Calculated properties

At the MS2 level, ordered Sr<sub>0.5</sub>Ca<sub>0.5</sub>Y<sub>2</sub>O<sub>4</sub> (No. 216) (remark: doubtful: it includes the strain energy of another functional's geometry) shows a heat of formation of -3.43 eV/atom. At the r²SCAN level, francium lithium sulfide (FrLi<sub>3</sub>S<sub>2</sub>) (No. 164) shows a heat of formation of -1.16 eV/atom. According to r2SCAN+D3(BJ), manganese niobium sulfide (MnNbS<sub>4</sub>) (No. 10) has a heat of formation of -1.01 eV/atom. According to PBEsol, hafnium palladium antimonide (HfPdSb) (No. 189) has a heat of formation of -0.60 eV/atom. According to rev-vdW-DF2, GaB<sub>3</sub>N<sub>3</sub>P (No. 44) has a heat of formation of -0.33 eV/atom. According to PBEsol, ordered In<sub>0.2</sub>Ga<sub>0.8</sub>P<sub>0.8</sub>Sb<sub>0.2</sub> (No. 8) has a heat of formation of -0.28 eV/atom. According to PET-OMat-S (machine-learned potential), ordered Mg<sub>0.2</sub>Zn<sub>0.8</sub>S<sub>0.6</sub>Te<sub>0.4</sub> (No. 160) has a heat of formation of -0.67 eV/atom. At the MACE-MPA-0 (machine-learned potential) level, CsGeO<sub>6</sub>I (No. 149) shows a heat of formation of -1.25 eV/atom. At the HSE06 level, CsInTe2 (Ama2) shows a heat of formation of -0.84 eV/atom. According to HSE06, the V-Ru-Pd compound VRuPd<sub>2</sub> (No. 123) (remark: doubtful: it includes the strain energy of another functional's geometry) has a heat of formation of -0.16 eV/atom. At the PBEsol level, potassium silver rhodium chloride (K<sub>2</sub>AgRhCl<sub>6</sub>) (No. 225) shows a heat of formation of -1.18 eV/atom. At the PBEsol level, scandium titanium nitride (ScTi<sub>5</sub>N<sub>6</sub>) (No. 12) shows a heat of formation of -1.97 eV/atom.